PBEsol predicts that the cerium nickel germanide CeNi2Ge2 (I4/mmm, #139) has a density of states within about 0.4 eV of the Fermi level of 1.929 states/eV per atom.

r²SCAN gives C$_5$NTa$_2$W$_4$ (Cm, monoclinic) a density of states within about 0.4 eV of the Fermi level of 0.319 states/eV per atom and an energy of mixing from TaW2N3 and TaW2C3 in the Amm2 structure of -62.99 meV/atom.